Calculated properties

VTaN2 (#44); DFT (PBEsol); Hill shear modulus: 252.6 GPa; Young's modulus (Voigt–Reuss–Hill average): 612.8 GPa; polycrystalline Poisson's ratio ν (Hill average): 0.213; v_L (polycrystal): 7.852 km/s; polycrystalline transverse sound velocity: 4.742 km/s; θ_D from elastic constants: 734.2 K
Zr3PbO8 (#65); SevenNet-0+D3(BJ) (machine-learned potential); Hill shear modulus: 69.25 GPa; Young's modulus (Voigt–Reuss–Hill average): 183.9 GPa; maximum phonon frequency at Γ (simulation cell): 717.6 cm-1
In4SrBa3O10 (#1); SevenNet-0 (machine-learned potential); Hill shear modulus: 38.63 GPa; Young's modulus (Voigt–Reuss–Hill average): 101.8 GPa; maximum phonon frequency at Γ (simulation cell): 584.2 cm-1; mixing energy relative to Ba2In2O5 and Sr2In2O5 in the Ima2 structure: 2.257 meV/atom; polycrystalline Poisson's ratio ν (Hill average): 0.317; v_L (polycrystal): 4.923 km/s
ReSb4 (#2); PET-OMAD-S (machine-learned potential); Hill shear modulus: 36.06 GPa; Young's modulus (Voigt–Reuss–Hill average): 94.08 GPa